DFT results

formula; space group; case; functional; remark; result
SrS3; Aea2, No. 41; -; optB88-vdW; -; volume per atom 25.1 Å³ per atom
TaS5; P21/m; sheet, 1 layer; HSE06+D3(BJ); doubtful: it includes the strain energy of another functional's geometry; ΔE_f -0.52 eV per atom
La2Ru3Ni; R-3m, No. 166; neutral Ru on the La site, simulation box of 24 atoms; PBEsol; -; mean density of states in a window of roughly ±0.4 eV centred on E_F 1.123 states/eV per atom
Ba2AuInO4; P4/mmm, No. 123; Cd at the In position, site fraction 1/4; HISS; -; theoretical gap between the highest occupied and lowest unoccupied levels 0.000 eV
Hf8Al; I4/mmm, No. 139; -; MACE-MPA-0 (machine-learned potential); -; ΔE_f -0.06 eV per atom
ZnGeSbP; I212121, No. 24; -; HISS; -; volume per atom 23.7 Å³ per atom
ordered MgGe0.5Si0.5N2; Pmn21, No. 31; Bi at the Si position, site fraction 1/4; r2SCAN+rVV10; -; energy of substitution 6.57 eV
CaYSeS; R3m, No. 160; (11-20) facet, d_slab = 7.9 Å; r2SCAN; -; mean density of states in a window of roughly ±0.2 eV centred on E_F 0.539 states/eV per atom
Cu5Zn2Al; I4/mmm, No. 139; (100) facet, d_slab = 7.4 Å; LDA; doubtful: it includes the strain energy of another functional's geometry; surface energy 2.17 J m⁻²
L12 Pd3Sn; -; Mn at the Sn position, site fraction 1/8; optB86b-vdW; doubtful: it includes the strain energy of another functional's geometry; energy of substitution 1.55 eV
Ag2InBSe4; I-4; Ga substituting for In, 1 in 4; PET-OMat-S (machine-learned potential); -; energy of substitution -0.08 eV
Na2ZnSnS4; I-42m; -; TASK; -; CBM effective mass 0.45 m_e
Ge3Sb2Se3Te3; Cm, No. 8; Cu at the Ge position (site 2 of 3), site fraction 1/9; r2SCAN+rVV10+SOC; -; mean density of states in a window of roughly ±0.4 eV centred on E_F 0.214 states/eV per atom
CdInPSe; -; (11-20) film, ≈8-Å-thick layer, indices in the ordered crystal's lattice basis; HSE06; -; theoretical smallest direct gap 2.142 eV
SrNi2As2O8; R-3, No. 148; neutral As on the Ni site, simulation box of 52 atoms; r2SCAN+rVV10; -; "total spin magnetic moment of the cell 13 Bohr magnetons; maximum atom-resolved spin moment 1.653 Bohr magnetons"
GaAlSe3; -; Ge at the Ga position in a sheet, site fraction 1/6; HSE12s; doubtful; VBM depth below vacuum 5.62 eV